r²SCAN+rVV10 shifted to the HSE06 gap run on C15H18O7 (P21) finished: refractive index at long wavelengths = 1.63, electronic permittivity = 2.64, refractive index at 589 nm = 1.65, birefringence at long wavelengths = 0.089, birefringence at 589 nm = 0.101, Abbe number = 41